Computed values

[r2SCAN+rVV10] unpassivated a-Al₂O₃ slab without adsorbates, inhibitor layer of (dimethylamino)trimethylsilane (bound by SiMe3(NMe2) → SiC4H12N* + CH3*), 1.11 nm² cell (remark: this method missed its lab check on layers' densities and losses; one more molecule would fit; one patch of a glass that a learned potential made): reaction energy per newly adsorbed molecule as the surface density rises from 0 to 0.9 molecules/nm² = -2.62 eV, reaction energy per newly adsorbed molecule as the surface density rises from 0.9 to 1.8 molecules/nm² = -0.63 eV
[LAK + Landauer transport] Ta at the Σ7 (321)[-111] symmetric tilt grain boundary in bcc Mo, substituting for Mo, 1.08 solute atoms per nm² (remark: the same calculation in r2SCAN missed its lab check on pure metals' clean boundaries; may not be converged): impurity-induced excess boundary resistance (resistance × area) = 0.039 fΩ m², RA product = 0.841 fΩ m², average electron reflection coefficient = 49.1 %, specific Landauer conductance (per unit area) = 0.5836 ×10¹⁵ S/m²